With DFT-r2SCAN, we obtain for monoclinic EuSc3(BO3)4 (C2/c) a depth of the opposite-spin VBM below the overall VBM of 0.05 eV and an absolute difference between majority- and minority-spin CBM energies of 4.00 eV.
Calculations on rhombohedral barium niobium fluoride BaNbF6 (R-3m) with DFT-r2SCAN yield a depth of the opposite-spin VBM below the overall VBM of 5.20 eV and an absolute difference between majority- and minority-spin CBM energies of 0.46 eV.
With r2SCAN+rVV10, we obtain for monoclinic Tl3CmBr6 (P21/c) a depth of the opposite-spin VBM below the overall VBM of 0.23 eV and an absolute difference between majority- and minority-spin CBM energies of 0.42 eV.
Calculations on cubic thallium manganese chloride Tl6MnCl8 (Fm-3m) with r2SCAN+U+rVV10 yield a depth of the opposite-spin VBM below the overall VBM of 0.15 eV and an absolute difference between majority- and minority-spin CBM energies of 0.01 eV.